[r²SCAN] Sr3Ga2Si4 (C2/m): reflectance (λ = 450 nm) = 49 %, reflectance (λ = 550 nm) = 48 %, reflectance (λ = 633 nm) = 46 %, reflectance (λ = 650 nm) = 46 %
[r²SCAN] Ca3Ga9Ge2 (Immm): reflectance (λ = 450 nm) = 62 %, reflectance (λ = 550 nm) = 63 %, reflectance (λ = 633 nm) = 65 %, reflectance (λ = 650 nm) = 66 %